Computed values

At the PET-OMat-S (machine-learned potential) level, Sc$_4$Ru$_2$InAl intermetallic (No. 47) shows a bulk modulus of 97 GPa.
According to TPSS, YAl3O6 (C2/m) (remark: doubtful: it includes the strain energy of another functional's geometry) has an energy of formation of -3.15 eV per atom.